| Formula | System | Theory | Remark | Polymorph energy of the bulk from which the slab was cut, measured from the monoclinic (P21/c) bulk [meV per cation] |
|---|---|---|---|---|
| substrate-free HfO2 film with a thickness of 6 cation layers, cut parallel to the (001) plane of the polar Pca21 crystal | bulk P ∥ c, clean slab, +/− faces set by P as cut | LDA on r²SCAN+rVV10 geometries | not checked against measurements | 48.6 |
| substrate-free ZrO2 film with a thickness of 8 cation layers, cut parallel to the (101) plane of the polar Pca21 crystal | polar axis along c, 4 H2O adsorbed on each surface per 37 Å² cell | one-shot HSE06 on r²SCAN+rVV10 orbitals and geometries | not checked against measurements | 62.4 |
| substrate-free Hf0.5Zr0.5O2 film 3 cation layers thick, cut parallel to the (112) plane of the tetragonal P42/nmc crystal | (a, b, c) = (3.6, 3.6, 5.2) Å for indexing, Hf/Zr/Hf/Zr plane sequence, bare slab, symmetry-restricted | LDA on r²SCAN+rVV10 geometries | not checked against measurements | 84.7 |